Simulation summary

## Ni2ZrCd (space group P4/mmm, no. 123)
GGA-PBEsol results
density of states within about 0.2 eV of the Fermi energy: 0.707 states/eV per atom
Fermi-surface average of vF: 3.846 10⁵ m/s
modulus of rigidity (Hill average): 46.05 GPa
Young's modulus E in the Hill approximation: 123.3 GPa
elastic stiffness constant C11: 170.4 GPa
elastic stiffness constant C12: 119.5 GPa

## PtPdSr2Ge6 (space group Amm2, no. 38)
HSE results
average volume per atom: 21 A^3/atom

## SnCuRh2 (space group P4/mmm, no. 123)
HSE results
density of states within about 0.2 eV of the Fermi energy: 0.319 states/eV per atom
Fermi-surface average of vF: 4.791 10⁵ m/s

## Sn2Ag2Ba (space group I4/mmm, no. 139), +1.5% biaxial strain in the (100) plane, other dimensions held
GGA-PBEsol results
mean nearest-neighbour distance: 2.974 Å
shortest Sn nearest-neighbour distance: 2.791 Å
maximum first-shell Sn–neighbour separation r_max: 2.916 Å